Simulation summary

MoMnAs (No. 215), uniaxial strain ∥ [110]: -0.75%; hybrid DFT (HSE06); computed electronic band gap: 0.00 eV
TiMoCo4Ag2 (No. 115); HISS; computed electronic band gap: 0.00 eV